Formula & Symmetry & System & Theory & Remark & Result \\
\hline
a-SiO$_2$ (4.1 OH/nm²) & - & C atom (in C5H13O2Si; bonded to 2 H, C and Si) of the adsorbed product of the step O-H* + Si(nPr)(OMe)3 → O-Si(nPr)(OMe)2* + MeOH, adsorbate coverage of 0.69 per nm² & r2SCAN ΔSCF on r2SCAN+rVV10 geometries & its lab check passed, but had no case like this; one small patch, and a learned potential made the glass; the surface is metastable, as it has a lower form; the product may have lower forms & E$_B$(C 1s) (adsorbate-free surface E$_{vac}$ = 0, calibrated to one experimental line) 290.38 eV \\
gaseous NbMe4⁻ & - & triplet, anion of: tetramethylniobium & B2GP-PLYP-D3(BJ)//ωB97X-D3(BJ) & the singlet is spin-contaminated, so the true gap is probably about twice this & relative electronic energy of the singlet (triplet = 0) 0.35 eV \\
alpha-Ga2O3 & R-3c & Pd on Ga's site & DFT-HSE06 & this charge state isn't settled & minimum Pd–O interatomic distance in charge state +2 1.92 Å; off-center displacement of Pd (charge state +2) 0.18 Å; minimum Pd–O interatomic distance in charge state +1 1.97 Å; off-center displacement of Pd (charge state +1) 0.16 Å; minimum Pd–O interatomic distance in charge state 0 1.99 Å; off-center displacement of Pd (charge state 0) 0.09 Å \\
titanium monosilicide (TiSi) & Pnma & interstitial O diffusion & RPBE on rescaled r2SCAN geometries & not checked against measurements & migration barrier for 3D diffusion without ZPE correction 1.21 eV; 3D diffusion barrier with r2SCAN zero-point correction 1.19 eV \\
CH$_2$NH$_2$(ads) → CH$_2$NH(ads) + H(ads) on ε-TaN(10$\bar{1}$1) (N termination) & - & - & harmonic transition-state theory on RPBE//rev-vdW-DF2 & - & log10 k$_f$(200 °C) in s⁻¹ 3.8; log10 k$_f$(300 °C) in s⁻¹ 5.3; log10 k$_f$(400 °C) in s⁻¹ 6.4; log10 of the backward rate constant in site⁻¹ s⁻¹ at 300 °C and unit coverages -5.1 \\
wurtzite zinc(II) oxide & - & nearest-neighbor $\mathrm{Li_{i}}$–$\mathrm{Cu_{Zn}}$ pair, most favourable atomic arrangement for each defect charge & DFT-HSE06 & not checked against measurements & CTL (+1/0) referenced to the valence band edge, cell volume changed hydrostatically by -1.5% 1.684 eV; CTL (+1/0) referenced to the valence band edge, cell volume changed hydrostatically by +1.5% 1.607 eV; CTL (+1/0) referenced to the valence band edge, -2% in-plane biaxial strain on (001) 1.605 eV; CTL (+1/0) referenced to the valence band edge, +2% in-plane biaxial strain on (001) 1.632 eV; (+1/0) charge transition level above the VBM at -1% strain under uniaxial stress along [100], most favorable defect orientation 1.630 eV; (+1/0) charge transition level above the VBM at +1% strain under uniaxial stress along [100], most favorable defect orientation 1.647 eV \\
amorphous HfO$_2$ with 6.7 × 10¹⁴ OH cm⁻² originally, after conversion of 0.8 × 10¹⁴ cm⁻² of them to F & - & A = 1.20 nm² per surface cell & r2SCAN+rVV10 & one patch of a glass that a learned potential made & number of cleaved back bonds in the supercell 0.0 \\
zinc blende Ge$_{0.5}$Si$_{0.5}$ & - & $\mathrm{La_{Ge}}$ & DD-RSH-CAM & not converged with the cell's size; less sure for a partly filled d or f shell; a charge may not be stable; this method missed its lab check & transition level ε(+1/0) measured from the VBM 0.29 eV; transition level ε(+1/0) measured down from the CBM 0.72 eV; transition level ε(0/-1) measured from the VBM 0.40 eV; transition level ε(0/-1) measured down from the CBM 0.61 eV \\
an O vacancy with added 2 H near the interface of amorphous HfO2 on amorphous InGaZn4O7 & - & 0.9 Å into the amorphous InGaZn4O7 from interface 2 & DFT-HSE06 & one site in one model; the passivant doesn't stay bonded at the defect & net spin polarization N↑ − N↓ in charge state +4 0.00 μ_B \\
hydroxylated ZrO$_2$($\bar{1}$11) in the monoclinic phase, with 4.5 bridging OH/nm² & - & reaction Mo(C6H6)2 → Mo(C6H6)* + C6H6, slab cell with a surface area of 1.33 nm² & r2SCAN+rVV10 & this method missed its lab check on barriers; a lower path may exist; from a constrained structure, not a true saddle & E$_a$ from the adsorbed state 2.28 eV \\
wurtzite Al0.75Sc0.25N with Ca on 8.33% of the cation sites and Ti on 8.33% of the cation sites & - & stress-free, one quasi-random Al28Sc12Ti4Ca4N48 cell & r2SCAN+rVV10 & not checked against measurements & a 3.304 Å; c 5.012 Å \\
gaseous RuMe2 & - & name: dimethylruthenium & ωB97M-V//ωB97X-D3(BJ) & the singlet is spin-contaminated, so the true gap is probably about twice this & relative electronic energy of the singlet (triplet = 0) 0.31 eV \\